Computed values

Task: estimate the vdW-DF3-opt2 result for Ge9C (R3m) (remark: doubtful: it includes the strain energy of another functional's geometry).
Answer: formation energy 0.27 eV per atom

Q: What does rVV10 give for a sheet of RhTeBr (C2/m) (1 layer)?
A: The formation energy is -0.44 eV per atom.

Q: What does DFT-PBEsol give for Mn6Rh5Pd (Cmmm)?
A: The formation energy is -0.07 eV per atom.

Q: What does SCAN+rVV10 give for Ge2Bi3SbTe8 (Cm) (remark: doubtful: it includes the strain energy of another functional's geometry)?
A: The formation energy is -0.09 eV per atom.

Q: What does PBEsol+D3 give for a sheet of In2AlGaS3Se (remark: doubtful: it includes the strain energy of another functional's geometry)?
A: The formation energy is -0.63 eV per atom.

Task: estimate the DFT-r2SCAN result for ordered Cs0.5Li2.5Bi (P3m1).
Answer: formation energy -0.57 eV per atom

Task: estimate the DFT (LDA) result for a sheet of ordered Hf0.4Zr0.6Se2 (C2/m) (1 layer) (remark: doubtful: it includes the strain energy of another functional's geometry).
Answer: formation energy -1.27 eV per atom

Task: estimate the PET-OMat-S (machine-learned potential) result for Hf2CoNi3Si4 (P-4m2).
Answer: formation energy -0.75 eV per atom

Q: What does PET-OMat-S (machine-learned potential) give for MnFe2Ni (R-3m)?
A: The formation energy is 0.04 eV per atom.

Task: estimate the DFT-PBEsol result for Zr3CP (Cmcm).
Answer: formation energy -1.15 eV per atom

Task: estimate the MACE-MPA-0 (machine-learned potential) result for Ni4Au2Sn7 (C2/m).
Answer: formation energy -0.21 eV per atom

Q: What does WC give for Ag2CdO4 (I41/a) (remark: doubtful: it includes the strain energy of another functional's geometry)?
A: The formation energy is -0.39 eV per atom.

Q: What does DFT-HSE06 give for ordered Pb2CdTe0.5Se2.5 (C2)?
A: The formation energy is -0.56 eV per atom.

Q: What does DFT (LDA) give for Ca4Pt2Pd (R-3m) (remark: doubtful: it includes the strain energy of another functional's geometry)?
A: The formation energy is -0.78 eV per atom.

Q: What does DFT-PBEsol give for ordered AgInTe1.5Se0.5 (C2)?
A: The formation energy is -0.25 eV per atom.

Q: What does r²SCAN+SOC give for YHf4Ru5 (P4/mmm) (remark: doubtful: it includes the strain energy of another functional's geometry)?
A: The formation energy is -0.78 eV per atom.

Q: What does SevenNet-l3i5 (machine-learned potential) give for Ti5TaN6 (C2/m)?
A: The formation energy is -1.66 eV per atom.

Q: What does DFT-PBEsol give for Y4SiPTe2 (P2/m)?
A: The formation energy is -1.41 eV per atom.

Q: What does DFT-PBEsol give for CaPdCuGa (R3m)?
A: The formation energy is -0.48 eV per atom.

Task: estimate the DFT-HSE06 result for AgZnGaTe3 (Cm).
Answer: formation energy -0.46 eV per atom

Task: estimate the DFT-PBEsol result for Sn2SiN4 (Imma).
Answer: formation energy -0.21 eV per atom

Task: estimate the DFT-PBEsol result for La4Y3AlO12 (P-1).
Answer: formation energy -3.50 eV per atom

Task: estimate the DFT-PBEsol result for PbRuO3 (P21/m) (remark: doubtful: it includes the strain energy of another functional's geometry).
Answer: formation energy -0.97 eV per atom

Q: What does PBEsol+SOC give for PoSe3 (Im-3m) (remark: doubtful: it includes the strain energy of another functional's geometry)?
A: The formation energy is 0.07 eV per atom.

Q: What does DFT-r2SCAN give for TiPt4S3Se7 (Cm) (remark: doubtful: it includes the strain energy of another functional's geometry)?
A: The formation energy is -0.61 eV per atom.

Task: estimate the DFT-r2SCAN result for ordered Zr0.5Ti0.5Te3 (P-1) (remark: doubtful: it includes the strain energy of another functional's geometry).
Answer: formation energy -0.68 eV per atom

Task: estimate the SevenNet-l3i5 (machine-learned potential) result for Ti3TaSn2 (P-3m1).
Answer: formation energy -0.28 eV per atom

Q: What does DFT-HSE06 give for Pd2NiTe6 (P-31m) (remark: doubtful: it includes the strain energy of another functional's geometry)?
A: The formation energy is -0.36 eV per atom.

Task: estimate the DFT-r2SCAN result for NbMoAs2 (Pc).
Answer: formation energy -0.51 eV per atom

Q: What does SevenNet-l3i5 (machine-learned potential) give for CsO4Br (I41/amd)?
A: The formation energy is -0.42 eV per atom.

Task: estimate the DFT-HSE06 result for ScNi2Al2 (P4/nmm) (remark: doubtful: it includes the strain energy of another functional's geometry).
Answer: formation energy -0.57 eV per atom

Task: estimate the r²SCAN-L result for MgTaRh2 (P4/mmm).
Answer: formation energy -0.54 eV per atom